When ordered ScTa₀.₅Nb₀.₅O₄ (I-4) (-3% biaxial strain in the (001) plane) is calculated with r2SCAN meta-GGA, the strain along the (001) plane normal is 1.963 %.

When ZrCuPb2 (P4/nmm) (+1.2% biaxial strain in the (001) plane) is calculated with GGA-PBEsol, the strain along the (001) plane normal is -1.121 %.

We ran PBE+D3(BJ) on Fe₄AsPCl₂ (P4mm) (+1% biaxial strain in the (001) plane) and found that its strain along the (001) plane normal is -0.755 %.

We ran GGA-PBE on ordered Ba₀.₅Ca₀.₅MnO₃ (P4/mmm) (+0.5% biaxial strain in the (001) plane) (remark: not the ground state) and found that its strain along the (001) plane normal is -0.360 %.

When Ni7Au (P4/mmm) (-1.5% biaxial strain in the (001) plane) is calculated with GGA-PBE, the strain along the (001) plane normal is 1.978 %.

We ran GGA-PBE on argutite (GeO₂) (-2% biaxial strain in the (001) plane) and found that its strain along the (001) plane normal is 1.319 %.

We ran GGA-PBE on MgZnO2 (P4/mmm) (+2% biaxial strain in the (001) plane) and found that its strain along the (001) plane normal is -1.732 %.

When SnS₂ (I-42d) (-1.2% biaxial strain in the (001) plane) is calculated with GGA-PBE, the strain along the (001) plane normal is 1.289 %.

We ran GGA-PBEsol on Ga₂S₂Te (I4₁md) (+2.4% biaxial strain in the (001) plane) and found that its strain along the (001) plane normal is -1.227 %.

We ran GGA-PBEsol on Ti₂W (I4/mmm) (-1.5% biaxial strain in the (001) plane) and found that its strain along the (001) plane normal is 1.816 %.

When AgMo (P4/mmm) (-1.2% biaxial strain in the (001) plane) is calculated with GGA-PBEsol, the strain along the (001) plane normal is 1.208 %.

When Sn₃CuO₄ (P4mm) (+1% biaxial strain in the (001) plane) is calculated with rev-vdW-DF2, the strain along the (001) plane normal is -1.192 %.

We ran GGA-PBEsol on AgInCuSn (Pm) (-2.4% biaxial strain in the (001) plane) (remark: doubtful) and found that its strain along the (001) plane normal is 4.129 %.

When CsBrF (I4/mmm) (-1.5% biaxial strain in the (001) plane) is calculated with GGA-PBEsol, the strain along the (001) plane normal is 0.681 %.

We ran GGA-PBEsol on ordered Si₀.₅Ge₀.₅ (I-4m2) (-1.6% biaxial strain in the (001) plane) and found that its strain along the (001) plane normal is 1.238 %.

When NaCuO (I4/mmm) (+2% biaxial strain in the (001) plane) is calculated with GGA-PBEsol, the strain along the (001) plane normal is -1.043 %.

When LiAgSe (P4/nmm) (+1% biaxial strain in the (001) plane) is calculated with GGA-PBEsol, the strain along the (001) plane normal is -0.768 %.

When NbZrHfN₃ (I4mm) (-0.8% biaxial strain in the (001) plane) is calculated with GGA-PBEsol, the strain along the (001) plane normal is 0.324 %.

When Si₂CGe (P-4m2) (-2% biaxial strain in the (001) plane) is calculated with GGA-PBE, the strain along the (001) plane normal is 1.542 %.

We ran GGA-PBEsol on BiMg₁₄LiO₁₆ (P4/mmm) (+2% biaxial strain in the (001) plane) and found that its strain along the (001) plane normal is -1.231 %.

When ordered W₀.₅Mo₀.₅O₃ (P4/nmm) (+3% biaxial strain in the (001) plane) is calculated with GGA-PBEsol, the strain along the (001) plane normal is -2.180 %.

When Mo₄Nb₂WNi (P4/mmm) (+1.5% biaxial strain in the (001) plane) is calculated with GGA-PBE, the strain along the (001) plane normal is -1.426 %.

We ran GGA-PBE on ordered Zr₀.₅Ti₀.₅O₂ (I-4m2) (-1.6% biaxial strain in the (001) plane) and found that its strain along the (001) plane normal is 2.224 %.

We ran GGA-PBE on CoAsP (P2₁) (-2.4% biaxial strain in the (001) plane) (remark: doubtful) and found that its strain along the (001) plane normal is 1.486 %.

When tetragonal Zn₃P₂ (+1% biaxial strain in the (001) plane) is calculated with GGA-PBEsol, the strain along the (001) plane normal is -1.067 %.

We ran GGA-PBE on ordered Hf₀.₂₅Zr₀.₇₅O₂ (P-4m2) (+1.5% biaxial strain in the (001) plane) and found that its strain along the (001) plane normal is -0.562 %.

When anatase HfO₂ (+1% biaxial strain in the (001) plane) is calculated with GGA-PBEsol, the strain along the (001) plane normal is -1.225 %.

When La2CoO4 (I4/mmm) (+1.2% biaxial strain in the (001) plane) is calculated with GGA-PBEsol, the strain along the (001) plane normal is -0.970 %.

We ran GGA-PBEsol on stannite SnCdCu₂Te₄ (-1.2% biaxial strain in the (001) plane) and found that its strain along the (001) plane normal is 1.464 %.

We ran r2SCAN meta-GGA on AlIn₂Sb₃ (I-4m2) (+1% biaxial strain in the (001) plane) and found that its strain along the (001) plane normal is -1.044 %.

When ScCo6InN2 (P4/mmm) (-2% biaxial strain in the (001) plane) is calculated with GGA-PBEsol, the strain along the (001) plane normal is 1.617 %.

When AlZrCN (P4/mmm) (-1.5% biaxial strain in the (001) plane) is calculated with GGA-PBEsol, the strain along the (001) plane normal is 1.104 %.